First-principles data

At the DFT (PBEsol) level, Cd incorporated on the Pd sublattice (Cd_Pd) (site 4 of 4) in tetragonal InNb2Pd9 (P4/mmm, tetragonal) (1 out of 18) shows an electronic density of states near the Fermi level (within about 0.4 eV) of 0.793 states/eV per atom.

At the DFT (r2SCAN) level, MgHgS2 (Pna21) shows an electron effective mass of 0.22 m_0.

According to HISS, tetragonal MoO4Zr (I41/amd, tetragonal) has a calculated bandgap of 4.10 eV.

According to PBEsol+DMFT, a neutral P vacancy defect (Vac_P) (9-fold site) in hexagonal CrNiP (P-62m, hexagonal) (supercell size: 27 atoms) has a maximum PM-phase persistent d-shell moment of 3.019 μB and a largest instantaneous d-shell moment m_inst of 3.375 μB.